First-principles data

According to PET-OMat-S (machine-learned potential), Sc2IrRuCo4C2 [I4/mmm, no. 139] has a shear modulus (Hill average) of 100.6 GPa, a Young's modulus (Hill average) of 260.2 GPa, an elastic constant C11 of 331.7 GPa, an elastic constant C12 of 146.5 GPa, an elastic constant C13 of 119.9 GPa and an elastic constant C33 of 460.0 GPa.
At the MACE-MPA-0 (machine-learned potential) level, BaRhBiO6 [P-31c, no. 163] shows a shear modulus (Hill average) of 20.00 GPa, a Young's modulus (Hill average) of 54.58 GPa, a highest zone-centre vibration of the computed cell of 551.1 cm⁻¹, an energy relative to the P312 order of 0.172 meV/atom, a Poisson's ratio (Hill average) of 0.364 and a longitudinal speed of sound in a polycrystal of 4.005 km/s.
According to PET-MAD-S 1.6 (machine-learned potential), SnGe2STe2 [P-3m1, no. 164] has a shear modulus (Hill average) of 28.60 GPa, a Young's modulus (Hill average) of 71.77 GPa, an elastic constant C11 of 83.78 GPa, an elastic constant C12 of 27.86 GPa, an elastic constant C13 of 35.92 GPa and an elastic constant C33 of 71.95 GPa.
At the SevenNet-0 (machine-learned potential) level, RbAuF6 [R-3, no. 148] shows a shear modulus (Hill average) of 5.47 GPa, a Young's modulus (Hill average) of 14.22 GPa, an elastic constant C11 of 22.10 GPa, an elastic constant C12 of 10.59 GPa, an elastic constant C13 of 4.93 GPa and an elastic constant C33 of 22.26 GPa.
At the PET-OMAD-S (machine-learned potential) level, Ta5TiSi8 [Amm2, no. 38] shows a shear modulus (Hill average) of 87.53 GPa, a Young's modulus (Hill average) of 223.8 GPa, a Poisson's ratio (Hill average) of 0.278, a longitudinal speed of sound in a polycrystal of 5.518 km/s, a transverse speed of sound in a polycrystal of 3.059 km/s and an elastic Debye temperature of 412.0 K.
At the HISS level, Ca8Pd [Fm-3m] shows a shear modulus (Hill average) of 10.33 GPa, a Young's modulus (Hill average) of 26.15 GPa, an elastic constant C11 of 27.07 GPa, an elastic constant C12 of 14.36 GPa and an elastic constant C44 of 14.30 GPa.
According to DFT (PBEsol), AgPd2Zn [Fm-3m, no. 225] (initial space group I4/mmm) (remark: doubtful: differences from other cells or methods may come from unequal k-meshes, smearings or other settings) has a shear modulus (Hill average) of 38.06 GPa, a Young's modulus (Hill average) of 105.8 GPa, an elastic constant C11 of 179.3 GPa, an elastic constant C12 of 151.8 GPa and an elastic constant C44 of 72.92 GPa.
According to MACE-MPA-0 (machine-learned potential), Sr2IrH5 [I4mm] has a shear modulus (Hill average) of 25.36 GPa, a Young's modulus (Hill average) of 64.78 GPa, an elastic constant C11 of 77.23 GPa, an elastic constant C12 of 33.93 GPa, an elastic constant C13 of 30.51 GPa and an elastic constant C33 of 91.98 GPa.
According to PET-OMat-S (machine-learned potential), CoAuCu4 [Pmmm, no. 47] has a shear modulus (Hill average) of 43.89 GPa, a Young's modulus (Hill average) of 119.7 GPa, a Poisson's ratio (Hill average) of 0.364, a longitudinal speed of sound in a polycrystal of 4.308 km/s, a transverse speed of sound in a polycrystal of 1.994 km/s and an elastic Debye temperature of 285.9 K.
At the DFT (PBEsol) level, ordered HgS0.5Te0.5 [Pmc21, no. 26] (same cell size and shape as Cd2STe) shows a shear modulus (Hill average) of 12.30 GPa, a Young's modulus (Hill average) of 34.30 GPa, a Poisson's ratio (Hill average) of 0.394, a longitudinal speed of sound in a polycrystal of 2.973 km/s, a transverse speed of sound in a polycrystal of 1.242 km/s and an elastic Debye temperature of 135.8 K.
According to PET-OMat-S (machine-learned potential), CoGe [P6/mmm, no. 191] has a shear modulus (Hill average) of 93.45 GPa, a Young's modulus (Hill average) of 234.2 GPa, an elastic constant C11 of 282.3 GPa, an elastic constant C12 of 94.26 GPa, an elastic constant C13 of 87.64 GPa and an elastic constant C33 of 322.6 GPa.
At the PET-OMAD-S (machine-learned potential) level, Mg6GaAl [P4/mmm] shows a shear modulus (Hill average) of 23.09 GPa, a Young's modulus (Hill average) of 58.42 GPa, an elastic constant C11 of 64.95 GPa, an elastic constant C12 of 29.81 GPa, an elastic constant C13 of 29.10 GPa and an elastic constant C33 of 67.18 GPa.
At the PET-OMAD-S (machine-learned potential) level, La3RuPb [Pm-3m] shows a shear modulus (Hill average) of 15.15 GPa, a Young's modulus (Hill average) of 41.32 GPa, an elastic constant C11 of 83.00 GPa, an elastic constant C12 of 34.27 GPa, an elastic constant C44 of 10.91 GPa and a Poisson's ratio (Hill average) of 0.364.
At the PET-OMat-S (machine-learned potential) level, Mn3PtPdNi7 [Fmmm, no. 69] shows a shear modulus (Hill average) of 88.30 GPa, a Young's modulus (Hill average) of 225.2 GPa, a Poisson's ratio (Hill average) of 0.275, a longitudinal speed of sound in a polycrystal of 5.334 km/s, a transverse speed of sound in a polycrystal of 2.971 km/s and an elastic Debye temperature of 428.6 K.
According to PET-OMAD-S (machine-learned potential), Pd5Sn [Pmmn, no. 59] has a shear modulus (Hill average) of 48.80 GPa, a Young's modulus (Hill average) of 134.2 GPa, a Poisson's ratio (Hill average) of 0.375, a longitudinal speed of sound in a polycrystal of 4.548 km/s, a transverse speed of sound in a polycrystal of 2.032 km/s and an elastic Debye temperature of 275.3 K.
According to PET-OMat-S (machine-learned potential), Ir2CuAl [P4/mmm, no. 123] has a shear modulus (Hill average) of 96.62 GPa, a Young's modulus (Hill average) of 253.8 GPa, an elastic constant C11 of 385.1 GPa, an elastic constant C12 of 113.0 GPa, an elastic constant C13 of 183.9 GPa and an elastic constant C33 of 306.8 GPa.
At the PET-OMAD-S (machine-learned potential) level, In4Al3N7 [R3m, no. 160] shows a shear modulus (Hill average) of 122.0 GPa, a Young's modulus (Hill average) of 302.9 GPa, an elastic constant C11 of 376.0 GPa, an elastic constant C12 of 132.3 GPa, an elastic constant C13 of 75.76 GPa and an elastic constant C33 of 431.9 GPa.
According to EAM (force field), NiAu2 [C2/m, no. 12] has a shear modulus (Hill average) of 32.91 GPa, a Young's modulus (Hill average) of 92.13 GPa, a Poisson's ratio (Hill average) of 0.400, a longitudinal speed of sound in a polycrystal of 3.439 km/s, a transverse speed of sound in a polycrystal of 1.406 km/s and an elastic Debye temperature of 191.9 K.
At the EAM (force field) level, Co2PdPtNi5 [P-1, no. 2] (P-1 configuration, 100% heteroatomic pairs) shows a shear modulus (Hill average) of 63.81 GPa, a Young's modulus (Hill average) of 171.9 GPa, a highest zone-centre vibration of the computed cell of 293.4 cm⁻¹, an energy relative to the Cm order of -0.662 meV/atom, a Poisson's ratio (Hill average) of 0.347 and a longitudinal speed of sound in a polycrystal of 4.923 km/s.
According to MACE-MPA-0 (machine-learned potential), Au6Cu5 [Immm, no. 71] has a shear modulus (Hill average) of 27.08 GPa, a Young's modulus (Hill average) of 75.48 GPa, a Poisson's ratio (Hill average) of 0.394, a longitudinal speed of sound in a polycrystal of 3.292 km/s, a transverse speed of sound in a polycrystal of 1.380 km/s and an elastic Debye temperature of 184.7 K.
According to PET-OMAD-S (machine-learned potential), LiNbIrTl [F-43m, no. 216] (same cell size and shape as LiNbIrAl) has a shear modulus (Hill average) of 63.47 GPa, a Young's modulus (Hill average) of 175.9 GPa, an elastic constant C11 of 292.4 GPa, an elastic constant C12 of 237.2 GPa, an elastic constant C44 of 109.8 GPa and a Poisson's ratio (Hill average) of 0.385.
At the MACE-MPA-0 (machine-learned potential) level, Fe5Ir [P4/mmm, no. 123] shows a shear modulus (Hill average) of 94.99 GPa, a Young's modulus (Hill average) of 246.4 GPa, an elastic constant C11 of 276.5 GPa, an elastic constant C12 of 137.2 GPa, an elastic constant C13 of 178.2 GPa and an elastic constant C33 of 287.8 GPa.
At the PET-OMAD-S (machine-learned potential) level, ordered ZrVSi0.25Ge0.75 [Pm, no. 6] shows a shear modulus (Hill average) of 81.20 GPa, a Young's modulus (Hill average) of 205.4 GPa, a Poisson's ratio (Hill average) of 0.265, a longitudinal speed of sound in a polycrystal of 6.058 km/s, a transverse speed of sound in a polycrystal of 3.426 km/s and an elastic Debye temperature of 447.4 K.
According to SevenNet-l3i5 (machine-learned potential), Al6P2AsSb3 [P3m1] has a shear modulus (Hill average) of 25.62 GPa, a Young's modulus (Hill average) of 66.91 GPa, an elastic constant C11 of 91.98 GPa, an elastic constant C12 of 39.31 GPa, an elastic constant C13 of 37.99 GPa and an elastic constant C33 of 102.3 GPa.